DFT results

When β-B2O3 (Cmc2_1, orthorhombic) is calculated with GGA-PBE, the magnetic moment is 0.0 μB/atom.
We ran r²SCAN+U on LaBiNi2O6 (P2_1/m, monoclinic) and found that its magnetic moment is 0.0 μB/atom.
We ran r²SCANh on Ra2LaNbO6 (C2/m, monoclinic) and found that its magnetic moment is 0.0 μB/atom.
When Li2Mg(CO3)2 (R-3, rhombohedral) is calculated with HSE, the magnetic moment is 0.0 μB/atom.
We ran r²SCAN on Cs2KInH6 (Fm-3m, cubic) and found that its magnetic moment is 0.0 μB/atom.
We ran r²SCAN+U on wurtzite CoO (P6_3mc, hexagonal) and found that its magnetic moment is 0.0 μB/atom.
When TlTaB2O6 (Pmn2_1, orthorhombic) is calculated with HSE, the magnetic moment is 0.0 μB/atom.
We ran r²SCAN on LaMn4Th3N8 (P4/mmm, tetragonal) and found that its magnetic moment is 0.0 μB/atom.
When Mn2RuP2 (P4_2/nmc, tetragonal) is calculated with r²SCAN, the magnetic moment is 1.2 μB/atom.
We ran r²SCAN on CsPb (C2/c) and found that its magnetic moment is 0.0 μB/atom.
We ran r²SCAN+rVV10 on ordered K0.5Na0.5Si4 (Pm, monoclinic) and found that its magnetic moment is 0.0 μB/atom.
When CrVMoO6 (C2/m, monoclinic) is calculated with r²SCAN (remark: the magnetic order is undecided), the magnetic moment is 0.1 μB/atom.
When Li3BiHgS4 (Cm, monoclinic) is calculated with r²SCAN+rVV10, the magnetic moment is 0.0 μB/atom.
We ran r²SCAN on Rb2CrAgH6 (P-3m1, trigonal) and found that its magnetic moment is 0.0 μB/atom.
We ran r²SCAN+U on NaMnP2O7 (P1, triclinic) and found that its magnetic moment is 0.0 μB/atom.
When KNiPO4 (Pna2_1, orthorhombic) is calculated with r²SCAN+U, the magnetic moment is 0.0 μB/atom.